DFT results

Calculations on MnTi2O5 (#63) with r2SCAN+U (remark: without LO-TO splitting) yield a top zone-centre optical mode of 758 cm^-1.
Calculations on AcVO4 (#14) with DFT-r2SCAN yield a V/N of 14.9 Å3/atom.
Calculations on Cr3O5 (C2/c) with r2SCAN+U yield a largest atomic magnetic moment of 2.24 μ_B, a volume magnetization μ0M of 1.18 T, a Fermi-level spin polarization magnitude of 100 % and an energy of the lowest non-ferromagnetic order relative to the ferromagnetic state of 15 meV per magnetic atom.
Calculations on BeSi2CN2 (#119) with r2SCAN+rVV10 yield a shear elastic modulus of 194 GPa and a tensile modulus of 458 GPa.